a-GaZnO (Ga:Zn = 1:1), O atom (bonded to 3 Ga; 3.80 Å from the defect) at an O vacancy (charge +2; the missing O was bonded to 1 Ga and 3 Zn; nearest metals Ga at 2.1 Å, Zn at 2.7 Å, Zn at 2.8 Å, Zn at 2.9 Å and Ga at 3.2 Å); LAK on r2SCAN geometries (remark: such values missed their lab check; a learned potential made the glass; includes a lasting rearrangement of the glass); nuclear quadrupole coupling constant C_Q of ¹⁷O: 5.24 MHz
a-GaZnO (Ga:Zn = 5:1), O atom (bonded to 2 Ga and 1 Zn; 2.58 Å from the defect) at an O vacancy holding two H (charge 0; as two H on metals; the missing O was bonded to 3 Ga; nearest metals Ga at 1.7 Å, Ga at 1.9 Å, Ga at 2.1 Å, Zn at 2.9 Å and Ga at 3.0 Å); LAK on r2SCAN geometries (remark: such values missed their lab check; a learned potential made the glass); nuclear quadrupole coupling constant C_Q of ¹⁷O: 4.28 MHz
amorphous In-Ga-Zn oxide (In:Ga:Zn = 2:3:1), O atom (bonded to 3 In and 1 Ga; 2.88 Å from the defect) at interstitial H (charge -1; as a hydroxyl; nearest metals Ga at 2.5 Å, In at 2.6 Å, In at 2.7 Å, In at 3.0 Å and In at 3.2 Å); r2SCAN (remark: such values missed their lab check; a learned potential made the glass; it may ionize in a larger cell; metals trap two of the electrons, and in HSE06 such forms are almost never as stable as charge +1); nuclear quadrupole coupling constant C_Q of ¹⁷O: -2.74 MHz; electric field gradient asymmetry parameter: 0.40
amorphous In-Ga-Zn-O (In:Ga:Zn = 1:4:1), O atom (bonded to 1 In and 2 Ga; 2.65 Å from the defect) at interstitial H (charge -1; as H on metal; nearest metals Ga at 1.8 Å, In at 1.9 Å, Ga at 2.8 Å, Ga at 3.0 Å and Zn at 3.2 Å); r2SCAN (remark: such values missed their lab check; a learned potential made the glass; usually not the lowest form at this charge); nuclear quadrupole coupling constant C_Q of ¹⁷O: 6.02 MHz; electric field gradient asymmetry parameter: 0.12
amorphous In-Ga-Zn-O (In:Ga:Zn = 1:3:6), O atom (bonded to 2 Ga and 1 Zn; 3.26 Å from the defect) at an O vacancy (charge 0; the missing O was bonded to 1 In, 1 Ga and 2 Zn; nearest metals In at 1.6 Å, Ga at 1.9 Å, Zn at 2.1 Å, Zn at 2.1 Å and Zn at 3.5 Å); HSE06 on r2SCAN geometries (remark: such values missed their lab check; a learned potential made the glass); nuclear quadrupole coupling constant C_Q of ¹⁷O: 4.37 MHz
amorphous In-Ga oxide (In:Ga = 2:1), O atom (bonded to 3 In and 1 Ga; 3.33 Å from the defect) at interstitial H (charge +1; as a hydroxyl; nearest metals Ga at 2.5 Å, In at 2.7 Å, In at 2.8 Å, Ga at 3.1 Å and In at 3.1 Å); r2SCAN (remark: such values missed their lab check; a learned potential made the glass; includes a lasting rearrangement of the glass); nuclear quadrupole coupling constant C_Q of ¹⁷O: 2.58 MHz; electric field gradient asymmetry parameter: 0.35
a-InZnO (In:Zn = 2:1), O atom (bonded to 3 In; 2.68 Å from the defect) at an O vacancy holding one H (charge +1; as H on metal; the missing O was bonded to 4 In; nearest metals In at 1.9 Å, In at 2.4 Å, In at 2.4 Å, In at 2.8 Å and Zn at 3.5 Å); r2SCAN (remark: such values missed their lab check; a learned potential made the glass); nuclear quadrupole coupling constant C_Q of ¹⁷O: 4.25 MHz; electric field gradient asymmetry parameter: 0.12
amorphous In-Zn oxide (In:Zn = 5:1), O atom (bonded to 4 In at 2.10 to 2.28 Å), defect-free, quenched sample 6; LAK on r2SCAN geometries (remark: such values missed their lab check; a learned potential made the glass); nuclear quadrupole coupling constant C_Q of ¹⁷O: 3.65 MHz